First-principles data

| Crystal | Case | Functional | Remark | Result |
|---|---|---|---|---|
| O-vacancy defect near the interface between SiO₂ and GaN(11̄00) | 2-coordinated site (all Si) in amorphous SiO₂, 5.4 Å away from interface 2 | r2SCAN | one site in one model; the same calculation in HSE06 missed its lab check | ε(+2/0) − E_VBM, GaN 0.11 eV |
| interstitial H near the interface of Si3N4 on the polar faces of GaN | 5.4 Å into the GaN from interface 2, the N face, (000-1), of GaN against Si3N4, bonded to 1 Ga + 1 N at charge +1, bonded to 3 Ga at charge -1 | TASK | one site in one model; a metastable level in HSE06; the H stays a proton, with its electrons on the stack's own atoms; the same calculation in HSE06 missed its lab check | ε(0/-1) − E_VBM, GaN 1.30 eV |
| a Ga vacancy near the interface of Al2O3 on GaN(0001) | 1.6 Å into the GaN from interface 2, the N face, (000-1), of GaN against Al2O3, at a site bonded to 4 N | TASK | one site in one model; the defect moves or rebonds away from this site; the same calculation in HSE06 missed its lab check | ε(+3/+2) − E_VBM, GaN 0.50 eV; ε(+2/-1) − E_VBM, GaN 0.80 eV |
| interstitial H near the pseudomorphic Al₀.₂₅Ga₀.₇₅N/GaN(0001) interface | N-face (0001̄) GaN against Al₀.₂₅Ga₀.₇₅N, interface 2, 2.5 Å into the GaN, neighbours 1 N (charge +1) or 3 Ga (charge -1) | HISS | one site in one model; a metastable level in HSE06; the same calculation in HSE06 missed its lab check | ε(0/-1) − E_VBM, GaN 2.39 eV |